Computed values

Formula, Case, Functional, Remark, net areal density of Ni atoms added per cycle at 100 °C [atoms/nm²], net areal density of Ni atoms added per cycle at 200 °C [atoms/nm²], net areal density of Ni atoms added per cycle at 300 °C [atoms/nm²], net areal density of Ni atoms added per cycle at 400 °C [atoms/nm²]
"thermal atomic layer deposition of Ni on Ni(111) from NiCl₂ and (CH₃)₃CNH₂, with NiCl₂ dosed first", "doses: 10 Pa for 2 s then 100 Pa for 10 s, with 5 s purges", a mean-field microkinetic model on RPBE//rev-vdW-DF2 (worse than guessing on published processes), "this model missed its lab check; growth may be false or begin too cold, as the functionals may put it too far downhill; no growth of Ni", 0.00, 0.00, 0.00, 0.00